Calculated properties

Crystal & System & Functional & Remark & Result \\
\hline
N vacancy with added H and F near the interface of Si3N4 on Si(001) & Si side of interface 1, d = 0.1 Å & HISS & one site in one model; the same calculation in HSE06 missed its lab check & thermodynamic charge-state transition energy (+1/0) from the top of the silicon valence band 0.83 eV \\
interstitial H near the interfaces of HfO2 over SiO2 on Si(001) & 2.8 Å deep in a-SiO2 beyond interface no. 3 (second interface of SiO2 with HfO2), attached to 1 O at charge state +1, to 1 Si at charge state -1 & r2SCAN & one site in one model; its depth differs with its charge; the same calculation in HSE06 missed its lab check & thermodynamic charge-state transition energy (+1/-1) from the top of the silicon valence band 0.49 eV \\
V_O near the Si2N2O/Si(001) interface & 1.9 Å from interface 1 in a-Si2N2O, coordinated by 2 Si & TASK & one site in one model; one charge is only metastable; the same calculation in HSE06 missed its lab check & thermodynamic charge-state transition energy (+2/0) from the top of the silicon valence band -1.16 eV; thermodynamic charge-state transition energy (+1/0) from the top of the silicon valence band -2.46 eV \\
missing Si atom close to the HfO2/Si(001) heterointerface & 8.5 Å into the Si from interface 2, the lower (001) face of Si against HfO2, at a site bonded to 4 Si & r2SCAN & one site in one model; the same calculation in HSE06 missed its lab check & thermodynamic charge-state transition energy (0/-1) from the top of the silicon valence band 0.49 eV \\
interstitial H near the interface of ZrO2/SiO2 on Si(001) & 0.3 Å into the amorphous SiO2 from interface 4, the lower (001) face of Si against SiO2, bonded to 1 O at charge +1, bonded to 1 Si at charge -1 & TASK & one site in one model; its depth differs with its charge; the same calculation in HSE06 missed its lab check & thermodynamic charge-state transition energy (+1/-1) from the top of the silicon valence band 0.20 eV \\
regular Si-Si bond with added Cl near the SiO2/Si(001) interface (model 2) & Si side of interface 1, d = 1.9 Å & r2SCAN & one site in one model; the passivant doesn't stay bonded at the defect; the defect moves or rebonds away from this site; its rebonding leaves an atom further out short of a bond; the same calculation in HSE06 missed its lab check & thermodynamic charge-state transition energy (0/-1) from the top of the silicon valence band 0.32 eV \\